Relaxed structures from a DFT study of these cases:
- (1-ethyl-1,4-cyclohexadiene)(ethylbenzene)ruthenium adsorbed on a full inhibitor layer of pyridine (bound by pyridine → C5H4N* + ½ H2; 4.7 per nm²) on bare Cu(111)
- the reaction [C5H4N]* + Ru(PhEt)(Et-chd) → [C5H4N]Ru(PhEt)* + Et-chd (Ru(PhEt)(Et-chd) = (1-ethyl-1,4-cyclohexadiene)(ethylbenzene)ruthenium) at a full inhibitor layer of pyridine (bound by pyridine → C5H4N* + ½ H2; 4.7 per nm²) on bare Cu(111)
- the reaction Ru(PhEt)(Et-chd) → Ru(PhEt)* + Et-chd* (Ru(PhEt)(Et-chd) = (1-ethyl-1,4-cyclohexadiene)(ethylbenzene)ruthenium) at a full inhibitor layer of pyridine (bound by pyridine → C5H4N* + ½ H2; 4.7 per nm²) on bare Cu(111)
- (1-ethyl-1,4-cyclohexadiene)(ethylbenzene)ruthenium adsorbed on a full inhibitor layer of pyridine (bound by pyridine → C5H4N* + ½ H2; 4.7 per nm²), less one molecule per cell, on bare Cu(111)
- the reaction [C5H4N]* + Ru(PhEt)(Et-chd) → [C5H4N]Ru(PhEt)* + Et-chd (Ru(PhEt)(Et-chd) = (1-ethyl-1,4-cyclohexadiene)(ethylbenzene)ruthenium) at a full inhibitor layer of pyridine (bound by pyridine → C5H4N* + ½ H2; 4.7 per nm²), less one molecule per cell, on bare Cu(111)
- the reaction Ru(PhEt)(Et-chd) → Ru(PhEt)* + Et-chd* (Ru(PhEt)(Et-chd) = (1-ethyl-1,4-cyclohexadiene)(ethylbenzene)ruthenium) at a full inhibitor layer of pyridine (bound by pyridine → C5H4N* + ½ H2; 4.7 per nm²), less one molecule per cell, on bare Cu(111)

They can include metastable forms and reference structures, such as a clean host or a free molecule. Learned potentials proposed many of the starting structures, and made any amorphous part.

A slab (C46Cu108H46N6Ru), relaxed in r2SCAN+rVV10 with the first 54 atoms held:
207
Lattice="13.0813 0 0 -6.5407 11.3288 0 0 0 30" pbc="T T F"
Cu 2.907 0 6
Cu 7.267 0 6
Cu 11.628 0 6
Cu 0.727 1.259 6
Cu 5.087 1.259 6
Cu 9.448 1.259 6
Cu -1.454 2.518 6
Cu 2.907 2.518 6
Cu 7.267 2.518 6
Cu 0.727 3.776 6
Cu 5.087 3.776 6
Cu 9.448 3.776 6
Cu -1.454 5.035 6
Cu 2.907 5.035 6
Cu 7.267 5.035 6
Cu -3.634 6.294 6
Cu 0.727 6.294 6
Cu 5.087 6.294 6
Cu -1.454 7.553 6
Cu 2.907 7.553 6
Cu 7.267 7.553 6
Cu -3.634 8.811 6
Cu 0.727 8.811 6
Cu 5.087 8.811 6
Cu -5.814 10.07 6
Cu -1.453 10.07 6
Cu 2.907 10.07 6
Cu 1.454 0 8.056
Cu 5.814 0 8.056
Cu 10.174 0 8.056
Cu -0.727 1.259 8.056
Cu 3.634 1.259 8.056
Cu 7.994 1.259 8.056
Cu 1.454 2.518 8.056
Cu 5.814 2.518 8.056
Cu 10.174 2.518 8.056
Cu -0.727 3.776 8.056
Cu 3.634 3.776 8.056
Cu 7.994 3.776 8.056
Cu -2.907 5.035 8.056
Cu 1.454 5.035 8.056
Cu 5.814 5.035 8.056
Cu -0.727 6.294 8.056
Cu 3.634 6.294 8.056
Cu 7.994 6.294 8.056
Cu -2.907 7.553 8.056
Cu 1.454 7.553 8.056
Cu 5.814 7.553 8.056
Cu -5.087 8.811 8.056
Cu -0.727 8.811 8.056
Cu 3.634 8.811 8.056
Cu -2.907 10.07 8.056
Cu 1.454 10.07 8.056
Cu 5.814 10.07 8.056
Cu 8.695 7.53 10.045
Cu -0.005 0.016 10.1
Cu 8.719 0.013 10.141
Cu 2.172 1.247 10.05
Cu 6.549 1.242 10.055
Cu 4.365 2.483 10.147
Cu 8.747 2.503 10.103
Cu -2.179 3.774 10.06
Cu 6.523 3.774 10.133
Cu 0.012 5.002 10.116
Cu 4.356 4.999 10.098
Cu 8.703 5.021 10.141
Cu -2.221 6.284 10.091
Cu 2.173 6.273 10.074
Cu -0.01 7.541 10.065
Cu 4.363 7.55 10.116
Cu -2.18 8.806 10.095
Cu 2.176 8.805 10.069
Cu 6.522 8.789 10.138
Cu -4.399 10.053 10.075
Cu -0.017 10.063 10.114
Cu 4.374 10.063 10.122
Cu -2.164 11.312 10.1
Cu 10.906 1.25 10.152
Cu -0.005 2.514 10.172
Cu 2.183 3.761 10.152
Cu 6.51 6.269 10.16
Cu 7.304 2.476 12.041
Cu -3.631 11.266 12.04
Cu 2.932 2.39 12.142
Cu 9.501 3.8 12.144
Cu -1.465 5.104 12.085
Cu 2.873 5.107 12.143
Cu 0.694 6.336 12.122
Cu -1.45 7.522 12.107
Cu 2.84 7.577 12.093
Cu -3.674 8.814 12.051
Cu 0.723 8.785 12.103
Cu 2.881 10.018 12.101
Cu -5.806 10.092 12.138
Cu 11.682 0.032 12.178
Cu 9.424 1.139 12.235
Cu 5.167 1.19 12.174
Cu 0.788 1.257 12.186
Cu -1.465 2.617 12.182
Cu 5.08 3.649 12.21
Cu 7.237 4.918 12.216
Cu 5.005 6.264 12.179
Cu -3.628 6.369 12.178
Cu 7.3 7.537 12.16
Cu 5.07 8.72 12.215
Cu -1.525 9.927 12.202
Cu 0.711 11.302 12.183
Cu 0.695 3.889 12.263
C 6.016 0.354 13.837
C 1.847 2.057 13.823
C 10.322 3.051 13.836
C 4.064 5.503 13.819
C 8.212 6.773 13.82
C 5.612 10.677 13.94
N 4.556 4.24 14.04
N 9.789 1.81 14.076
N 1.173 3.224 14.088
N 7.658 5.541 14.069
N 5.506 9.319 14.064
N -1.196 10.509 14.064
H 2.833 0.365 14.715
H -4.042 8.531 14.732
H 7.084 1.95 14.785
H -1.997 4.833 14.761
H 3.153 7.208 14.76
C 2.291 1.286 14.913
C 10.672 3.844 14.944
C 3.576 6.221 14.928
C 8.629 7.543 14.92
C 6.54 1.027 14.953
H -0.6 1.173 15.024
C 12.396 0.096 15.101
H 5.629 7.624 15.228
C 5.677 8.707 15.239
C 9.627 1.346 15.314
H 4.905 2.676 15.327
C 0.93 3.617 15.339
C 4.561 3.7 15.26
C 7.546 5.069 15.31
C -1.348 10.009 15.287
H 9.236 0.337 15.397
H 7.128 4.075 15.41
H -1.879 9.063 15.355
H 0.417 4.566 15.452
H 0.029 7.908 16.039
C 6.39 0.513 16.234
C 2.027 1.682 16.215
C 10.459 3.385 16.236
C 3.65 5.689 16.206
C 8.481 7.07 16.215
H 1.769 9.427 16.276
C 5.977 10.802 16.335
C 9.931 2.113 16.431
C 1.327 2.864 16.436
C 4.149 4.403 16.378
C 7.936 5.806 16.42
C 5.902 9.415 16.409
C -0.834 10.642 16.41
H 3.212 8.587 16.798
H -1.333 6.003 16.869
H 2.366 1.076 17.05
C 0.316 7.405 16.955
H 6.816 1.035 17.086
H 10.693 4.012 17.091
H 3.299 6.253 17.061
H -4.305 7.683 17.06
H 12.688 0.066 17.229
C 2.262 9.004 17.156
H 6.024 8.884 17.346
H 9.764 1.717 17.425
H 1.115 3.222 17.436
H 4.187 3.935 17.355
H 7.812 5.393 17.413
C -0.445 6.298 17.417
H -0.929 10.168 17.378
C 1.422 7.873 17.68
H 3.257 10.827 17.727
C 2.564 10.107 18.163
H -2.81 8.795 18.281
C -0.001 5.531 18.529
H -3.241 6.26 18.519
H 1.648 10.625 18.454
H -0.547 4.649 18.84
C 1.759 7.187 18.89
H 3.028 9.715 19.071
Ru -0.365 7.66 19.154
C -2.251 8.708 19.21
H -1.583 10.769 19.209
C 1.111 5.976 19.261
H 2.582 7.548 19.497
C -3.241 6.382 19.606
H 7.969 7.485 19.639
H 7.771 5.742 19.877
C -1.747 9.952 19.914
H -2.848 5.45 20.028
C -2.339 7.522 19.99
H 1.435 5.439 20.144
C 8.409 6.599 20.104
C -0.432 9.404 20.428
H 0.447 10.036 20.478
H -2.42 10.336 20.7
H 8.391 6.749 21.186
C -0.519 8.227 21.213
C -1.901 7.657 21.439
H -1.839 6.668 21.9
H 0.303 7.935 21.86
H -2.562 8.277 22.072

A slab (C46Cu108H46N6Ru), relaxed in r2SCAN+rVV10 with the first 54 atoms held:
207
Lattice="13.0813 0 0 -6.5407 11.3288 0 0 0 30" pbc="T T F"
Cu 2.907 0 6
Cu 7.267 0 6
Cu 11.628 0 6
Cu 0.727 1.259 6
Cu 5.087 1.259 6
Cu 9.448 1.259 6
Cu -1.454 2.518 6
Cu 2.907 2.518 6
Cu 7.267 2.518 6
Cu 0.727 3.776 6
Cu 5.087 3.776 6
Cu 9.448 3.776 6
Cu -1.454 5.035 6
Cu 2.907 5.035 6
Cu 7.267 5.035 6
Cu -3.634 6.294 6
Cu 0.727 6.294 6
Cu 5.087 6.294 6
Cu -1.454 7.553 6
Cu 2.907 7.553 6
Cu 7.267 7.553 6
Cu -3.634 8.811 6
Cu 0.727 8.811 6
Cu 5.087 8.811 6
Cu -5.814 10.07 6
Cu -1.453 10.07 6
Cu 2.907 10.07 6
Cu 1.454 0 8.056
Cu 5.814 0 8.056
Cu 10.174 0 8.056
Cu -0.727 1.259 8.056
Cu 3.634 1.259 8.056
Cu 7.994 1.259 8.056
Cu 1.454 2.518 8.056
Cu 5.814 2.518 8.056
Cu 10.174 2.518 8.056
Cu -0.727 3.776 8.056
Cu 3.634 3.776 8.056
Cu 7.994 3.776 8.056
Cu -2.907 5.035 8.056
Cu 1.454 5.035 8.056
Cu 5.814 5.035 8.056
Cu -0.727 6.294 8.056
Cu 3.634 6.294 8.056
Cu 7.994 6.294 8.056
Cu -2.907 7.553 8.056
Cu 1.454 7.553 8.056
Cu 5.814 7.553 8.056
Cu -5.087 8.811 8.056
Cu -0.727 8.811 8.056
Cu 3.634 8.811 8.056
Cu -2.907 10.07 8.056
Cu 1.454 10.07 8.056
Cu 5.814 10.07 8.056
Cu 2.173 1.238 10.037
Cu -0.026 7.525 10.044
Cu -0.031 10.09 10.022
Cu 0.003 0.009 10.08
Cu 4.377 0.004 10.103
Cu 10.897 1.243 10.122
Cu 6.548 1.261 10.122
Cu 4.371 2.49 10.149
Cu 8.727 2.504 10.129
Cu 2.171 3.75 10.106
Cu 6.536 3.777 10.125
Cu 10.889 3.771 10.069
Cu 0.026 4.998 10.129
Cu 4.378 5.022 10.094
Cu -2.204 6.29 10.125
Cu 2.178 6.292 10.077
Cu 6.555 6.282 10.084
Cu 8.729 7.517 10.109
Cu -2.21 8.789 10.117
Cu 2.186 8.79 10.052
Cu 6.51 8.812 10.124
Cu -4.393 10.035 10.093
Cu 4.346 10.058 10.15
Cu 2.173 11.306 10.105
Cu -0.013 2.515 10.155
Cu 8.713 5.006 10.237
Cu 4.362 7.541 10.16
Cu 0.655 8.863 11.931
Cu 2.887 5.054 12.041
Cu -3.621 11.28 12.024
Cu 11.688 0.017 12.138
Cu 9.402 1.061 12.133
Cu 0.781 1.272 12.146
Cu 2.876 2.447 12.108
Cu 7.304 2.55 12.135
Cu -1.412 5.067 12.076
Cu 0.725 6.329 12.147
Cu 7.294 7.588 12.08
Cu -1.471 10.018 12.129
Cu 0.692 11.251 12.129
Cu -1.453 2.576 12.155
Cu 4.975 3.694 12.167
Cu 5.139 6.309 12.152
Cu 2.868 7.52 12.192
Cu -1.39 7.562 12.186
Cu -3.675 8.85 12.189
Cu 2.826 9.942 12.198
Cu -5.837 10.13 12.173
Cu 5.078 1.148 12.25
Cu 9.528 3.745 12.258
Cu 0.708 3.85 12.328
Cu 7.238 5.076 12.26
Cu -3.57 6.233 12.272
Cu 5.034 8.737 12.26
C 1.911 2.042 13.802
C 10.493 2.677 13.847
C 5.96 5.429 13.862
C 5.838 10.664 13.873
N 9.846 1.476 13.983
C 6.826 2.25 13.974
N 4.981 4.473 14
C -3.926 8.233 13.999
N 5.867 1.294 14.119
Ru 1.126 8.049 14.085
N 5.449 9.374 14.111
N -3.579 6.921 14.161
N 1.155 3.086 14.272
H 3.061 0.327 14.351
H 1.733 5.277 14.626
C 2.479 1.158 14.738
H -0.211 1.188 14.823
H -1.591 4.214 14.935
C 12.648 0.146 14.984
C 10.938 3.289 15.028
H 8.117 3.606 15.016
H -0.658 5.945 15.009
C 6.417 6.046 15.035
H 7.164 6.821 14.958
H -4.632 9.981 15.028
C 7.353 2.845 15.127
C 1.5 6.204 15.123
C -4.268 8.968 15.146
H 2.586 11.272 15.128
C 9.633 0.905 15.161
H 3.649 3.437 15.171
C 4.426 4.19 15.176
H 3.555 6.829 15.17
C 5.481 0.886 15.333
C 0.148 6.585 15.344
H 4.791 0.048 15.358
H 9.823 5.316 15.408
C -3.498 6.371 15.377
C 2.545 7.105 15.428
H 5.038 7.881 15.447
C 5.362 8.902 15.351
C 0.963 3.23 15.59
H 0.347 4.061 15.906
C -0.147 7.835 15.938
C 2.239 8.368 15.989
C 2.317 1.334 16.099
H -1.178 8.134 16.088
H 3.029 9.08 16.195
C 10.033 1.505 16.348
C 10.703 2.72 16.274
C 5.89 5.712 16.277
C 0.899 8.718 16.294
C 6.039 10.979 16.277
C 6.9 2.482 16.382
C 4.853 4.792 16.352
C -4.16 8.412 16.411
C 5.947 1.477 16.493
C 1.534 2.395 16.541
C -3.741 7.089 16.536
C 5.667 9.659 16.471
H 1.131 10.819 16.612
H 2.773 0.646 16.804
H -0.455 10.186 16.985
H 12.8 0.296 17.12
C 0.611 9.969 17.057
H 11.052 3.213 17.177
H 6.272 6.196 17.172
H 9.833 1.018 17.295
H 7.293 2.968 17.27
H 4.389 4.523 17.293
H -4.413 8.998 17.288
H 5.59 1.138 17.458
H -3.635 6.615 17.503
H 5.591 9.219 17.459
H 1.353 2.578 17.594
H -2.421 10.329 18.181
C 1.015 9.842 18.526
H 2.089 9.662 18.619
H 0.497 9.009 19.007
H 0.776 10.757 19.075
H 2.393 0.608 19.219
C -2.765 10.208 19.221
H 7.191 8.23 19.264
C -4.097 10.865 19.388
H -1.832 8.228 19.509
C -2.781 8.756 19.573
H 8.482 6.087 19.688
C -5.199 10.201 19.724
H -6.14 10.735 19.822
H -2.006 10.735 19.816
H -2.862 6.205 19.946
C -3.873 8.077 19.927
C 7.857 8.73 19.988
C 9.256 6.614 20.263
H 7.385 8.538 20.961
C 9.049 6.324 21.752
H 9.102 5.252 21.949
H 8.077 6.675 22.1
H -3.264 6.819 22.348

A slab (C46Cu108H46N6Ru), relaxed in r2SCAN+rVV10 with the first 54 atoms held:
207
Lattice="13.0813 0 0 -6.5407 11.3288 0 0 0 30" pbc="T T F"
Cu 2.907 0 6
Cu 7.267 0 6
Cu 11.628 0 6
Cu 0.727 1.259 6
Cu 5.087 1.259 6
Cu 9.448 1.259 6
Cu -1.454 2.518 6
Cu 2.907 2.518 6
Cu 7.267 2.518 6
Cu 0.727 3.776 6
Cu 5.087 3.776 6
Cu 9.448 3.776 6
Cu -1.454 5.035 6
Cu 2.907 5.035 6
Cu 7.267 5.035 6
Cu -3.634 6.294 6
Cu 0.727 6.294 6
Cu 5.087 6.294 6
Cu -1.454 7.553 6
Cu 2.907 7.553 6
Cu 7.267 7.553 6
Cu -3.634 8.811 6
Cu 0.727 8.811 6
Cu 5.087 8.811 6
Cu -5.814 10.07 6
Cu -1.453 10.07 6
Cu 2.907 10.07 6
Cu 1.454 0 8.056
Cu 5.814 0 8.056
Cu 10.174 0 8.056
Cu -0.727 1.259 8.056
Cu 3.634 1.259 8.056
Cu 7.994 1.259 8.056
Cu 1.454 2.518 8.056
Cu 5.814 2.518 8.056
Cu 10.174 2.518 8.056
Cu -0.727 3.776 8.056
Cu 3.634 3.776 8.056
Cu 7.994 3.776 8.056
Cu -2.907 5.035 8.056
Cu 1.454 5.035 8.056
Cu 5.814 5.035 8.056
Cu -0.727 6.294 8.056
Cu 3.634 6.294 8.056
Cu 7.994 6.294 8.056
Cu -2.907 7.553 8.056
Cu 1.454 7.553 8.056
Cu 5.814 7.553 8.056
Cu -5.087 8.811 8.056
Cu -0.727 8.811 8.056
Cu 3.634 8.811 8.056
Cu -2.907 10.07 8.056
Cu 1.454 10.07 8.056
Cu 5.814 10.07 8.056
Cu 8.701 7.534 10.045
Cu -0.003 0.014 10.107
Cu 2.169 1.248 10.052
Cu 6.555 1.226 10.06
Cu 4.354 2.474 10.134
Cu 8.745 2.5 10.096
Cu -2.179 3.774 10.055
Cu 2.182 3.777 10.145
Cu 6.516 3.768 10.129
Cu 0.016 5.035 10.108
Cu 4.353 5.007 10.09
Cu 8.697 5.016 10.133
Cu -2.212 6.289 10.075
Cu 2.158 6.286 10.126
Cu 0.009 7.515 10.079
Cu 4.347 7.557 10.126
Cu -2.165 8.813 10.114
Cu 2.173 8.794 10.058
Cu 6.529 8.782 10.129
Cu -4.39 10.047 10.075
Cu -0.013 10.06 10.132
Cu 4.374 10.058 10.122
Cu -2.166 11.303 10.097
Cu 2.172 11.326 10.143
Cu 10.911 1.248 10.151
Cu -0.005 2.531 10.164
Cu 6.513 6.273 10.155
Cu 7.29 2.466 12.033
Cu -1.47 5.1 12.037
Cu -3.624 11.27 12.041
Cu 5.162 1.175 12.14
Cu 9.488 3.791 12.139
Cu 2.898 5.116 12.133
Cu -3.599 6.348 12.142
Cu -1.43 7.514 12.076
Cu 0.687 8.734 12.059
Cu -3.657 8.813 12.067
Cu 2.917 10.021 12.1
Cu -5.777 10.075 12.129
Cu 11.677 0.029 12.19
Cu 9.423 1.148 12.2
Cu 0.765 1.26 12.179
Cu 2.899 2.396 12.152
Cu -1.465 2.633 12.181
Cu 5.056 3.63 12.18
Cu 0.699 3.979 12.181
Cu 7.206 4.914 12.22
Cu 5.032 6.284 12.156
Cu 7.348 7.505 12.169
Cu 2.844 7.585 12.152
Cu 5.131 8.723 12.205
Cu -1.524 9.934 12.297
Cu 0.729 11.262 12.267
C 1.697 2.154 13.799
C 10.295 3.026 13.829
C 4.229 5.593 13.829
C 8.466 6.581 13.836
C 6.122 0.404 13.862
N 9.749 1.788 14.048
N 1.083 3.368 14.018
N 4.438 4.243 13.96
Cu 1.949 9.007 13.988
N 5.694 9.316 14.028
C 5.595 10.679 13.954
N 7.643 5.513 14.086
N -1.289 10.71 14.156
H 7.16 2.098 14.675
H -3.388 8.085 14.734
H 2.506 0.418 14.76
H -2.068 4.803 14.796
C 6.498 1.27 14.904
C 2.029 1.378 14.921
C -4.053 7.253 14.937
H 3.74 7.381 14.911
C 10.609 3.809 14.953
C 3.934 6.315 14.999
C 12.312 0.08 15.138
H 12.241 1.16 15.103
H 4.386 2.547 15.112
C 4.296 3.621 15.135
H 6.158 7.62 15.106
C 0.782 3.783 15.248
C 6.043 8.695 15.163
H 9.134 0.309 15.319
C 9.547 1.314 15.272
H 0.299 4.749 15.325
C 7.375 5.125 15.334
H 6.714 4.273 15.44
H -0.644 8.017 15.414
C -1.789 10.565 15.382
H -2.501 9.757 15.52
H 1.492 6.822 15.76
H -1.36 6.527 16.045
C 6.004 1.1 16.189
C 1.726 1.81 16.204
C 10.368 3.334 16.236
C 3.904 5.692 16.235
C 8.767 6.845 16.235
C 4.062 4.312 16.308
C -0.643 7.337 16.272
C 6.228 9.387 16.346
C 6.05 10.768 16.335
C 5.101 0.072 16.435
C 9.836 2.06 16.407
C 1.076 3.025 16.375
C 7.912 5.766 16.442
H 3.238 9.731 16.385
C 0.767 6.876 16.567
H 6.298 1.783 16.982
H 1.984 1.196 17.062
H 10.593 3.955 17.097
H 3.708 6.271 17.13
H -3.85 7.355 17.073
H 1.261 11.115 17.077
H 12.697 0.015 17.249
H 3.984 3.776 17.246
H 6.503 8.852 17.247
H 9.656 1.643 17.391
H 0.807 3.399 17.355
H 7.677 5.408 17.438
C 2.819 9.647 17.385
H -1.868 11.245 17.418
C -0.914 8.074 17.565
H -1.505 8.983 17.569
C 0.963 6.165 17.78
C 1.718 10.424 17.77
H 1.842 5.546 17.922
H 4.171 8.069 17.959
H -1.018 5.259 18.187
Ru 1.15 8.276 18.159
C 3.343 8.688 18.282
C -0.264 5.933 18.634
C -0.715 7.373 18.783
C 1.187 10.266 19.084
H -3.427 7.483 19.424
H 0.321 10.844 19.382
H 0.007 5.518 19.609
C 2.867 8.56 19.623
H 4.24 6.993 20.005
C 1.797 9.389 20.017
C -1.375 7.803 20.061
H -1.465 8.895 20.081
H -2.693 6.077 20.197
C -2.758 7.168 20.228
H 2.006 6.086 20.628
C 3.535 7.604 20.575
H -0.745 7.521 20.912
H 1.387 9.312 21.017
H -3.214 7.449 21.18
C 2.574 6.696 21.333
H 4.139 8.18 21.287
H 1.858 7.268 21.925
H 3.115 6.038 22.014

A slab (C38Cu108H34N6Ru), relaxed in r2SCAN+rVV10 with the first 54 atoms held:
187
Lattice="13.0813 0 0 -6.5407 11.3288 0 0 0 30" pbc="T T F"
Cu 2.907 0 6
Cu 7.267 0 6
Cu 11.628 0 6
Cu 0.727 1.259 6
Cu 5.087 1.259 6
Cu 9.448 1.259 6
Cu -1.454 2.518 6
Cu 2.907 2.518 6
Cu 7.267 2.518 6
Cu 0.727 3.776 6
Cu 5.087 3.776 6
Cu 9.448 3.776 6
Cu -1.454 5.035 6
Cu 2.907 5.035 6
Cu 7.267 5.035 6
Cu -3.634 6.294 6
Cu 0.727 6.294 6
Cu 5.087 6.294 6
Cu -1.454 7.553 6
Cu 2.907 7.553 6
Cu 7.267 7.553 6
Cu -3.634 8.811 6
Cu 0.727 8.811 6
Cu 5.087 8.811 6
Cu -5.814 10.07 6
Cu -1.453 10.07 6
Cu 2.907 10.07 6
Cu 1.454 0 8.056
Cu 5.814 0 8.056
Cu 10.174 0 8.056
Cu -0.727 1.259 8.056
Cu 3.634 1.259 8.056
Cu 7.994 1.259 8.056
Cu 1.454 2.518 8.056
Cu 5.814 2.518 8.056
Cu 10.174 2.518 8.056
Cu -0.727 3.776 8.056
Cu 3.634 3.776 8.056
Cu 7.994 3.776 8.056
Cu -2.907 5.035 8.056
Cu 1.454 5.035 8.056
Cu 5.814 5.035 8.056
Cu -0.727 6.294 8.056
Cu 3.634 6.294 8.056
Cu 7.994 6.294 8.056
Cu -2.907 7.553 8.056
Cu 1.454 7.553 8.056
Cu 5.814 7.553 8.056
Cu -5.087 8.811 8.056
Cu -0.727 8.811 8.056
Cu 3.634 8.811 8.056
Cu -2.907 10.07 8.056
Cu 1.454 10.07 8.056
Cu 5.814 10.07 8.056
Cu 0.01 0 10.059
Cu 4.379 0.001 10.11
Cu 6.553 1.233 10.108
Cu 2.182 1.251 10.063
Cu 10.894 1.257 10.11
Cu -0.009 2.534 10.133
Cu 4.352 2.487 10.104
Cu 6.556 3.755 10.065
Cu 10.896 3.779 10.062
Cu 4.345 5.009 10.069
Cu 8.74 5.002 10.085
Cu -2.194 6.296 10.106
Cu 2.179 6.254 10.104
Cu 6.552 6.296 10.063
Cu -0.044 7.51 10.127
Cu 4.335 7.568 10.122
Cu 8.713 7.558 10.105
Cu -2.204 8.773 10.134
Cu 2.157 8.779 10.056
Cu -4.386 10.041 10.137
Cu -0.02 10.056 10.111
Cu 4.371 10.075 10.097
Cu 2.156 11.326 10.108
Cu 8.711 2.505 10.156
Cu 2.181 3.759 10.165
Cu 0.032 5.019 10.154
Cu 6.523 8.806 10.158
Cu 5.129 6.269 12.025
Cu 2.883 10 12.041
Cu 11.694 0.058 12.107
Cu 9.416 1.111 12.145
Cu 0.762 1.292 12.069
Cu -1.464 2.594 12.143
Cu 5.127 3.774 12.059
Cu 7.291 5.014 12.068
Cu -1.434 5.074 12.077
Cu 9.42 6.246 12.094
Cu 2.832 7.559 12.134
Cu 0.678 8.778 12.072
Cu -1.53 10.023 12.142
Cu -3.615 11.326 12.073
Cu 5.13 1.268 12.194
Cu 2.966 2.438 12.186
Cu 7.233 2.52 12.182
Cu 9.482 3.793 12.206
Cu 3.027 4.976 12.182
Cu 7.282 7.535 12.161
Cu 5.004 8.736 12.214
Cu -5.845 10.149 12.217
Cu 0.704 11.175 12.217
Cu 0.7 3.819 12.281
Cu 0.753 6.315 12.255
Cu -1.467 7.5 12.32
Cu -3.717 8.822 12.259
C 10.359 2.912 13.801
C 1.997 6.736 13.842
C 6.061 10.595 13.829
C 6.441 1.735 13.864
N 9.848 1.651 13.987
C 2.336 2.516 14.009
N 2.914 5.734 14.045
C -2.951 8.852 14.047
N 5.155 9.585 14.038
N 6.898 0.459 14.086
N 1.273 3.36 14.165
H 5.922 7.279 14.248
H 6.811 4.972 14.257
N -2.086 7.78 14.301
Ru 8.933 7.134 14.418
H 0.627 0.831 14.809
H 5.684 3.487 14.83
H -1.843 4.586 14.79
H 0.907 8.304 14.8
H -3.689 10.749 14.76
C 13 0.026 14.948
C 10.857 3.579 14.929
C 7.256 5.714 14.913
C 6.761 7.034 14.89
H 3.782 1.321 15.045
C 6.102 2.503 14.99
C 1.613 7.499 14.959
C -2.99 9.947 14.967
H 9.416 0.075 15.217
C 9.796 1.086 15.185
C 2.933 1.982 15.161
C 3.45 5.512 15.245
C 4.643 9.343 15.249
H 4.181 4.714 15.303
H 3.926 8.536 15.306
C 0.467 11.294 15.317
C 0.859 3.719 15.382
H 0.079 4.468 15.415
H 0.803 10.266 15.391
C -1.39 7.759 15.482
H 7.136 9.058 15.593
H 8.693 4.336 15.737
C 8.333 5.354 15.746
H -0.798 6.867 15.652
C 7.415 8.022 15.664
C -2.228 9.932 16.098
C 10.82 2.984 16.183
C 2.109 7.225 16.224
C 5.967 11.075 16.214
C 10.247 1.731 16.326
C 6.283 2.022 16.278
C 6.743 0.721 16.45
C 2.462 2.301 16.426
C 3.066 6.223 16.373
C -1.414 8.796 16.369
C 5.032 10.055 16.372
C 1.408 3.201 16.544
C 8.907 6.318 16.613
C 8.437 7.644 16.569
H -2.266 10.756 16.801
H -1.848 3.488 17.049
H 12.844 0.331 17.064
H 6.052 2.648 17.134
H -2.269 5.482 17.072
H 1.78 7.806 17.081
H -4.155 8.398 17.174
H 10.192 1.237 17.288
H 2.928 1.875 17.31
H 3.506 5.991 17.334
H -0.817 8.74 17.273
H 4.614 9.806 17.34
H 6.885 0.29 17.434
H 1.033 3.519 17.509
C -3.111 5.935 17.599
H -2.727 6.838 18.075
H 9.041 4.06 18.189
C 9.433 4.967 18.655
H 8.622 5.427 19.224
H 10.218 4.676 19.355
